AM05+SOC gives Nb₂VN₃ (P6̄m2) a density of states within about 0.2 eV of the Fermi level of 0.147 states/eV per atom.